formula & space group & case & theory & remark & result \\
\hline
NbTe2 & P63/mmc & - & HSE06+D3(BJ) & - & D(E) averaged from about 0.4 eV below to about 0.4 eV above EF 0.556 states/eV per atom \\
(010) La6GeTe3S2 surface & C2/m & 12.9 Å film & HSE06 hybrid DFT & doubtful: it includes the strain energy of another functional's geometry & surface energy σ 0.78 J m-2 \\
PbRh3 & Fmmm & - & HSE06 hybrid DFT & - & bulk modulus B0 212 GPa \\
(110) La2MgO4 surface & Cmce & 10.0 Å film & HSE06 hybrid DFT & - & average nearest-neighbor distance ⟨dNN⟩ 2.132 Å; distance between the top and bottom atomic planes of the slab 9.519 Å; shortest interatomic distance 1.970 Å \\
ordered CdS0.125Se0.875 & P3m1 & neutral missing cadmium atom (site 6 of 8), 48-atom cell & DFT-LDA & doubtful: the moment doesn't fit the electron count, so bands are partly filled on this k-mesh & total spin magnetic moment of the cell 0.821 μ_B; largest on-site spin moment 0.139 μ_B \\
Ga5N3As2 & C2 & - & PET-OMat-S+D3(BJ) (machine-learned potential) & - & ΔHf -0.29 eV per atom \\
Cd4BeSe2S3 & C2 & - & r2SCAN meta-GGA & - & speed of sound (shear waves, polycrystal) 2.103 km s⁻¹; Debye temperature derived from elastic moduli 243.8 K \\
RuPt & P-6m2 & - & DFT (PBEsol) & - & D(E) averaged from about 0.4 eV below to about 0.4 eV above EF 1.354 states/eV per atom \\